DFT results

Ag substituting for Hg (site 2 of 3) in Hg3Zn2Se5 [Cm] (1 in 9) was studied in optB86b-vdW (remark: doubtful: it includes the strain energy of another functional's geometry), where its substitution energy equals 0.52 eV. The (100) surface of magnesium mercury selenide MgHgSe2 [Pna2_1, #33] (t_film = 14.8 Å) was studied in HSE, where its mean distance to the nearest neighbour equals 2.560 Å, its distance between the film's outermost nuclei equals 12.91 Å and its shortest distance between two atoms equals 2.470 Å. Within r²SCAN, the As_Si defect (site 1 of 5) in vanadium molybdenum silicide VMo4Si10 [I4/mmm, #139] (doped with 10% arsenic) is found to have a density of states within about 0.4 eV of the Fermi level of 0.146 states/eV per atom. Within GGA-PBEsol, a neutral Si interstitial in TaSi2C3 [Cm] (36-atom cell, from the pure elements) is found to have a defect formation energy of 2.32 eV. Within HSE, the (10-10) surface of TiCu2Al [P63/mmc] (7.1 Å film) (remark: doubtful: it includes the strain energy of another functional's geometry) is found to have a surface energy of 2.26 J/m². KNb2O9Rb2Ta [P3m1, #156] was studied in LDA, where its volume equals 12.7 Å³ per atom. Within r²SCAN, the (100) surface of intermetallic Mn2FeCo [I4/mmm, #139] (t_film = 6.9 Å) is found to have a net moment of 2.79 μB per atom. The V_Pt^{0} defect in intermetallic PtPd2Cu9 [P4/mmm, #123] (relative to the pure elements, supercell of 48 atoms) was studied in LDA (remark: doubtful: it includes the strain energy of another functional's geometry), where its defect formation energy equals 2.64 eV. A (001)-oriented slab of GeO2 (thickness ≈ 10 Å) was studied in HSEsol, where its ionization potential equals 8.90 eV. Within PBEsol+DMFT, CaNi2RuO6 [R3] is found to have a largest lasting moment of a d shell in the paramagnet of 2.168 μB and a largest instantaneous moment of a d shell of 2.578 μB. The (11-20) surface of KNCO [R3m] (10.4 Å film) was studied in GGA-PBEsol, where its electron affinity equals 1.29 eV. A neutral Nb vacancy (next to 4 As and 2 P) in Ta3Nb5As3P5 [Cm] (32-atom cell, from the pure elements) was studied in N12 (remark: doubtful: it includes the strain energy of another functional's geometry), where its defect formation energy equals 4.64 eV.